single Cl-for-O substitution in an amorphous InGaZnO<sub>4</sub> model obtained by cooling at 3 K ps⁻¹, at an O site originally bonded to Zn at 2.02 Å, In at 2.07 Å, Zn at 2.10 Å, In at 2.12 Å | HSE06 (relaxed in HSE06) (remark: a learned potential made the glass; not checked against measurements; one site in one model; includes a lasting rearrangement of the glass) | O vacancy filling energy relative to ½Cl<sub>2</sub> (q = 0 empty, q = +1 filled, E<sub>F</sub> at the CBM, negative if exothermic): -1.32 eV